Calculated properties

| crystal | case | theory | remark | electron barrier (interface that the polarization points away from) [eV] | electron barrier (interface that the polarization points toward) [eV] | hole barrier (interface that the polarization points away from) [eV] | hole barrier (interface that the polarization points toward) [eV] |
|---|---|---|---|---|---|---|---|
| shorted metal-ferroelectric-metal structure of Pca2_1 ZrO2(111) with Ru(0001) as top and bottom electrodes | 6 cation planes thick, hcp Ru strained to fit the film, abrupt single-domain model, polarization counted from cubic fluorite, with 1 O removed for each outermost cation at its top interface, polarized away from the top interface | RPBE on r²SCAN+rVV10 geometries | the same calculation in HSE06 missed its lab check | 1.25 | 1.59 | 2.65 | 2.31 |
| a shorted capacitor of polar (Pca21) Hf0.5Zr0.5O2 (001) between Mo(110) electrodes | 8 cation planes thick, ordered alloy, bcc Mo strained to fit the film, single domain, polarization counted from cubic fluorite, with In in place of all the outermost cations and 1/2 O removed for each outermost cation at its top interface, polarized toward the top interface | r²SCAN+rVV10 | the same calculation in HSE06 missed its lab check; an interface reacted | 1.71 | 2.27 | 2.91 | 2.35 |
| a shorted capacitor of polar (Pca21) Hf0.5Zr0.5O2 (001) between Si-ended CoSi2(001) electrodes | 8 cation planes thick, ordered alloy, fluorite-type CoSi2 strained to fit the film, abrupt single-domain model, polarization counted from cubic fluorite, with 1/2 O removed for each outermost cation at its top interface, polarized away from the top interface | RPBE on r²SCAN+rVV10 geometries | the same calculation in HSE06 missed its lab check; the electrode is strained by up to 5.1% | 1.59 | 1.44 | 2.56 | 2.71 |
| wurtzite Al0.67Sc0.33N(0001) thin-film capacitor with its top and bottom Mo(110) electrodes shorted together | 8 cation planes thick, ordered alloy with zigzag chains of the rarer cation, bcc Mo strained to fit the film, single domain, with Si in place of all the outermost cations at its top interface, polarized away from the top interface | PBEsol on r²SCAN+rVV10 geometries | the same calculation in HSE06 missed its lab check; an interface reacted | 0.56 | 1.09 | 2.13 | 1.60 |
| a shorted capacitor of polar (Pca21) HfO2 (001) between Ti-ended TiN(111) electrodes | 8 cation planes thick, rock-salt TiN strained to fit the film, abrupt single-domain model, polarization counted from cubic fluorite, with 1/2 O removed for each outermost cation at its top interface, polarized away from the top interface | HSE06 band edges on the r²SCAN+rVV10 line-up | this method missed its lab check | 1.68 | 1.69 | 4.46 | 4.45 |